Simulation summary

Compound; Theory; Remark; Binding energy at the most stable site, relative to the free atom (positive = bound) [eV]; Transition-state energy relative to the isolated atom, for passage through the sheet [eV]
single Ag atom on freestanding pristine monolayer 1H-TaS₂; RPBE on rev-vdW-DF2 geometries; the same calculation in r2SCAN+rVV10 missed its lab check; 1.35; 2.91